According to r²SCAN, Ni12B5As in Immm has an average volume of nickel atoms by Bader partitioning of 9.8 Å^3, an average volume of boron atoms by Bader partitioning of 6.8 Å^3 and an average volume of arsenic atoms by Bader partitioning of 13.8 Å^3.
At the r2SCAN+rVV10 level, IrNaH2Cl8 in No. 12 shows an average volume of sodium atoms by Bader partitioning of 9.3 Å^3, an average volume of iridium atoms by Bader partitioning of 13.4 Å^3, an average volume of hydrogen atoms by Bader partitioning of 3.8 Å^3 and an average volume of chlorine atoms by Bader partitioning of 29.3 Å^3.